Simulation summary

When HSbS2 (#12) (under biaxial strain of +1.6% in the (010) plane) is calculated with r2SCAN+D3(BJ), the calculated band gap is 1.53 eV.
We ran r2SCAN+D3(BJ) on TiAs2S6 (#146) (+1.5% biaxial strain in (0001), no Poisson relaxation) (remark: without LO-TO splitting) and found that its highest Γ-point phonon frequency is 403 cm⁻¹.